Calculations on C interstitial migration in Ir (iridium) in Fm-3m, no. 225 with PBEsol + harmonic transition-state theory on rescaled r2SCAN geometries and vibrations (remark: the same calculation in r2SCAN missed its lab check on diffusivities) yield a log10 diffusivity (m²/s, T = 100 °C) of -29.1, a log10 diffusivity (m²/s, T = 400 °C) of -18.9, a log10 diffusivity (m²/s, T = 800 °C) of -14.1, a diffusion activation energy Q (from the slope of the Arrhenius plot at 400 °C) of 1.70 eV and a log₁₀[D₀/(m² s⁻¹)] at 400 °C of -6.2.
With RPBE + harmonic transition-state theory on rescaled r2SCAN geometries and vibrations, we obtain for O interstitial migration in Ru (ruthenium) in P63/mmc, no. 194 (along the slowest direction, in the (001) plane) (remark: the same calculation in r2SCAN missed its lab check on diffusivities; reaching this path from the most stable site may cost more) a log10 diffusivity (m²/s, T = 100 °C) of -23.7, a log10 diffusivity (m²/s, T = 400 °C) of -15.9, a log10 diffusivity (m²/s, T = 800 °C) of -12.3, a diffusion activation energy Q (from the slope of the Arrhenius plot at 400 °C) of 1.30 eV and a log₁₀[D₀/(m² s⁻¹)] at 400 °C of -6.2.
With PBEsol + harmonic transition-state theory on rescaled r2SCAN geometries and vibrations, we obtain for P interstitial migration in RuAl (ruthenium aluminide) in Pm-3m, no. 221 (remark: not checked against measurements; most of the impurity would be trapped at vacancies, so a measured diffusivity would be lower) a log10 diffusivity (m²/s, T = 100 °C) of -10.7, a log10 diffusivity (m²/s, T = 400 °C) of -8.7, a log10 diffusivity (m²/s, T = 800 °C) of -7.9, a diffusion activation energy Q (from the slope of the Arrhenius plot at 400 °C) of 0.32 eV and a log₁₀[D₀/(m² s⁻¹)] at 400 °C of -6.4.
With RPBE + harmonic transition-state theory on rescaled r2SCAN geometries and vibrations, we obtain for F migration by the interstitial mechanism in Cu in Fm-3m (remark: not checked against measurements; most of the impurity would be trapped at vacancies, so a measured diffusivity would be lower) a log10 diffusivity (m²/s, T = 100 °C) of -8.8, a log10 diffusivity (m²/s, T = 400 °C) of -7.9, a log10 diffusivity (m²/s, T = 800 °C) of -7.5, a diffusion activation energy Q (from the slope of the Arrhenius plot at 400 °C) of 0.15 eV and a log₁₀[D₀/(m² s⁻¹)] at 400 °C of -6.8.
Calculations on P interstitial migration in TiAl (titanium aluminide) in P4/mmm, no. 123 (along the [001] axis of maximum diffusivity) with PBEsol + harmonic transition-state theory on rescaled r2SCAN geometries and vibrations (remark: not checked against measurements; run without spin, though r2SCAN would give the crystal moments; most of the impurity would be trapped at vacancies, so a measured diffusivity would be lower) yield a log10 diffusivity (m²/s, T = 100 °C) of -27.9, a log10 diffusivity (m²/s, T = 400 °C) of -17.8, a log10 diffusivity (m²/s, T = 800 °C) of -13.1, a diffusion activation energy Q (from the slope of the Arrhenius plot at 400 °C) of 1.68 eV and a log₁₀[D₀/(m² s⁻¹)] at 400 °C of -5.3.
With PBEsol + harmonic transition-state theory on rescaled r2SCAN geometries and vibrations, we obtain for F interstitial migration in Al3Sc (scandium trialuminide) in Pm-3m, no. 221 (remark: not checked against measurements) a log10 diffusivity (m²/s, T = 100 °C) of -13.2, a log10 diffusivity (m²/s, T = 400 °C) of -10.2, a log10 diffusivity (m²/s, T = 800 °C) of -8.9, a diffusion activation energy Q (from the slope of the Arrhenius plot at 400 °C) of 0.48 eV and a log₁₀[D₀/(m² s⁻¹)] at 400 °C of -6.6.
Calculations on C interstitial migration in Nb (niobium) in Im-3m, no. 229 with r2SCAN + harmonic transition-state theory (remark: this method missed its lab check on diffusivities) yield a log10 diffusivity (m²/s, T = 100 °C) of -25.1, a log10 diffusivity (m²/s, T = 400 °C) of -16.8, a log10 diffusivity (m²/s, T = 800 °C) of -13.0, a diffusion activation energy Q (from the slope of the Arrhenius plot at 400 °C) of 1.37 eV and a log₁₀[D₀/(m² s⁻¹)] at 400 °C of -6.6.
With r2SCAN + harmonic transition-state theory, we obtain for C interstitial migration in Ni2Si (dinickel silicide) in Pnma, no. 62 (along [100], the slowest diffusion direction) (remark: not checked against measurements) a log10 diffusivity (m²/s, T = 100 °C) of -25.4, a log10 diffusivity (m²/s, T = 400 °C) of -16.6, a log10 diffusivity (m²/s, T = 800 °C) of -12.6, a diffusion activation energy Q (from the slope of the Arrhenius plot at 400 °C) of 1.45 eV and a log₁₀[D₀/(m² s⁻¹)] at 400 °C of -5.8.